## ordered Ga₀.₅Al₀.₅N (P3m1, #156), (112̄0) surface, 4.7 Å film
HSE06@PBE results
calculated band gap: 2.88 eV

## GeS₂ (germanium disulfide) (P4₂/nmc, #137)
HSE06@PBE results
calculated band gap: 2.10 eV
experiment: GeS2 (amorphous, glass): optical gap 3.2 eV (approximate)